compound  space group  system  theory  remark  result  experiment
cubic perovskite RbMgCl3  -  -  r²SCAN+rVV10  -  formation energy per atom -2.30 eV/atom  -
Zr3Te8O22  P-1  -  r2SCAN  -  magnetic moment 0.00 μB per atom  -
Ni6GeP2  P-62c  (10-12) surface, no spin  LDA  -  E_surf 1.61 J/m^2  -
Sr15SiO16(02-21) slab  R3m  -  r2SCAN  may be polar  E_surf 0.63 J/m^2  -
Ba6Cu4Sc3InO10Se4  Amm2  (113) surface  r2SCAN  -  E_surf 0.80 J/m^2  -
Li3B8N8  C2/m  -  r²SCAN+rVV10  -  formation energy per atom -1.18 eV/atom  -
Na2Si9P2  P-4m2  -  r²SCAN+rVV10  -  magnetic moment 0.00 μB per atom  -
CuMgHgInTe4  I-4  -  HSE06  -  cell volume per atom 32.5 Å³ per atom  -
Mg9PtAu8Sn5Ge4  I-4m2  (100) surface  RPBE  -  RPBE ΔE_ads(*H) 0.02 eV; RPBE ΔE_ads(*S) -0.93 eV; RPBE adsorption energy of H relative to that of S 0.95 eV  -
Bi6MoO9Cl6  P21/m  -  HSE06  -  calculated E_gap 1.35 eV  -
Ba3Si2O7  P21/c  -  r2SCAN  -  density 4.56 g/cm^3; energy above the convex hull of competing phases 26 meV/atom; cohesive energy 6.17 eV/atom  -
Mo13N18  P-62m  -  r2SCAN  -  formation energy per atom -0.53 eV/atom  -
TiCr2(103) slab  I4/mmm  -  r2SCAN  -  E_surf 2.33 J/m^2  -
LiZnAlAs2  P-4m2  -  r2SCAN  -  density 4.28 g/cm^3; energy above the convex hull of competing phases 55 meV/atom; cohesive energy 3.04 eV/atom  -
ordered GaSb0.2As0.8  I-4  -  r²SCAN+rVV10  -  magnetic moment 0.00 μB per atom  -
TiTcSi  P-62m  -  r2SCAN  -  cell volume per atom 14.2 Å³ per atom  -
Hf3InGaB3  P321  -  r2SCAN  -  formation energy per atom -0.73 eV/atom  -
V4CrRu6Te(001) slab  I4/mmm  slab: large  RPBE  -  RPBE ΔE_ads(*H) 0.11 eV; adsorption energy of OOH calculated with the RPBE functional 4.56 eV; RPBE adsorption energy of H relative to that of OOH -4.44 eV  -
W3C2  P31m  -  r2SCAN  -  shear modulus of elasticity 195 GPa; Young's modulus 494 GPa  -
ordered Ge0.1Si0.9  C2221  -  r²SCAN+rVV10  -  density 2.61 g/cm^3; energy above the convex hull of competing phases 53 meV/atom; cohesive energy 4.69 eV/atom  -
AgAl4O7  C2/m  compare: mixture  PBEsol against the same mixture relaxed again  -  PBEsol decomposition energy ΔE_decomp (compound minus competing-phase mixture) 78 meV/atom  -
GdTiNbO6  Pnc2  -  r2SCAN  -  cell volume per atom 12.0 Å³ per atom  -
RbZr2OTe2  P4/mmm  -  PBEsol  -  γ (most stable face and termination) 0.21 J/m^2; work function of the most stable termination of the lowest-energy surface 1.21 eV  -
CuReO4  Cmcm  -  HSE06  -  calculated Eg^dir 2.83 eV; density 4.75 g/cm^3; energy above the convex hull of competing phases 20 meV/atom  CuReO4 (phase not stated): density = 5.7 g/cm³
MgPdTeO6(001) slab  Pnc2  -  r2SCAN  may be polar  E_surf 1.59 J/m^2  -
Cs2K4SeS2(0001) slab  P-3m1  -  DD-RSH-CAM, as a correction to r²SCAN  -  ionization energy (IE) calculated with the DD-RSH-CAM hybrid functional 3.76 eV; DD-RSH-CAM electron affinity -0.64 eV  -
K3AuO2  Ibam  -  the study of doping limits (r²SCAN, against HSE06's band edges)  -  EC − EF at the n-type doping limit 1.44 eV  -
Na3GeTeSe2  P21/c  -  r²SCAN+rVV10  -  density 3.81 g/cm^3; cohesive energy 3.13 eV/atom  -
Ru2HfSi  Fm-3m  -  r²SCANh  -  calculated Eg^dir 0.89 eV; calculated band gap with SOC 0.78 eV; density 11.78 g/cm^3; energy above the convex hull of competing phases -96 meV/atom  -
GdSc15O24  Pm  -  r2SCAN  the magnetic order is undecided  max. atomic moment 6.84 Bohr magnetons; magnetisation μ0M 0.18 T; energy by which FM order is favored over the best competing order 0.0 meV per magnetic atom  -
TiMnSi  P-62m  -  r2SCAN  -  formation energy per atom -0.67 eV/atom  -
Mo4FeCo3Si4  Pm  -  r2SCAN  -  bulk modulus B 259 GPa  -